TM gives Cu4Al2InBS8 (C2) (-1% biaxial strain in the (001) plane) a directional harmonic mean hole mass ⟨1/m_h*⟩⁻¹ of 0.906 m₀. DFT (LDA) predicts that YAuO2 (C2/m) (fixed AuBiO2 cell) (remark: doubtful) has a directional harmonic mean hole mass ⟨1/m_h*⟩⁻¹ of 1.127 m₀. DFT (r2SCAN) predicts that TaNi2YO6 (R3) (remark: doubtful) has a directional harmonic mean hole mass ⟨1/m_h*⟩⁻¹ of 3.856 m₀. DFT (r2SCAN) predicts that MoSnCu6S8 (F-43m) has a directional harmonic mean hole mass ⟨1/m_h*⟩⁻¹ of 0.521 m₀. r2SCAN+D3(BJ) predicts that CH2ClI (Pna21) has a directional harmonic mean hole mass ⟨1/m_h*⟩⁻¹ of 2.715 m₀. HLE16 predicts that Ca3PClBr2 (P4/mmm) (fixed Ca3AsClBr2 cell) has a directional harmonic mean hole mass ⟨1/m_h*⟩⁻¹ of 0.643 m₀. DFT (r2SCAN) predicts that InAgGeS4 (I-4) (remark: doubtful) has a directional harmonic mean hole mass ⟨1/m_h*⟩⁻¹ of 1.022 m₀. DFT (PBEsol) gives NbTiLaO6 (P-31c) (remark: doubtful) a directional harmonic mean hole mass ⟨1/m_h*⟩⁻¹ of 0.929 m₀. DFT (r2SCAN) predicts that Ca4PSe2Cl (I4/mmm) (remark: doubtful) has a directional harmonic mean hole mass ⟨1/m_h*⟩⁻¹ of 0.692 m₀. optB88-vdW gives SbNSe (P21/c) (+2% (001) biaxial strain) a directional harmonic mean hole mass ⟨1/m_h*⟩⁻¹ of 0.318 m₀. DFT (PBEsol) predicts that Fe4Sb4Se3S (P1) (remark: doubtful) has a directional harmonic mean hole mass ⟨1/m_h*⟩⁻¹ of 0.827 m₀. DFT (r2SCAN) gives YLaO3 (Imma) (+1% (100) biaxial strain) a directional harmonic mean hole mass ⟨1/m_h*⟩⁻¹ of 1.105 m₀, a strain-induced change in total energy of 2.443 meV atom⁻¹ and a mean in-plane stress σ_∥ (positive = tensile) of 2.699 GPa.